Simulation summary

CsF2Hg (space group P-4m2, tetragonal) / HSEsol / calculated least direct gap: 2.45 eV / density: 5.81 g/cm³ / energy above competing phases: 79 meV/atom
AgHg2InTe4(100) slab (space group Pmn21, orthorhombic) / r2SCAN+rVV10 (remark: perhaps lowered by a distortion) / surface energy: 0.30 J/m²
BaCu2S2(100) slab (space group P21/c, monoclinic) / DFT (r2SCAN) / surface energy: 0.42 J/m²
Ir2Te6W (space group R3m, rhombohedral) / r2SCAN+rVV10 / volume: 25.1 Å³ per atom
BCoMn(201) slab (space group Pmma, orthorhombic) / DFT (r2SCAN) / work function: 4.14 eV
Cu2O5Se (space group C2/m, monoclinic) / r2SCAN+rVV10 / formation energy: -0.73 eV per atom
FeNaO14Os3Y3 (space group R-3m, rhombohedral) / r2SCAN+U / volume: 12.0 Å³ per atom
La5N6Ni2Sr (space group P4/mmm, tetragonal) / PBEsol+DMFT at 600 K with a fixed double counting / magnetic ions' share of the states at the poorer edge of the gap by DMFT, taken as 0 if there is no gap or a wide band sets it: 0.00 %
CoO3Sb (space group P4/nmm, tetragonal) / r2SCAN+U+rVV10 / net magnetic moment: 0.00 μB per atom
Ti2Zn3Sn (space group Pmmm) / DFT (r2SCAN) / net magnetic moment: 0.00 μB per atom
InIrPtSb (space group Pmn21, orthorhombic) / DFT (r2SCAN) / formation energy: -0.40 eV per atom
Co2Ga4Mn (space group P4/mmm, tetragonal) / DFT (r2SCAN) (remark: the magnetic order is undecided) / largest atomic moment: 3.10 μB / magnetisation: 0.00 T / size of the spin polarisation at Fermi level: 0.00 % / lead of parallel spins over the best other order: -2 meV per magnetic atom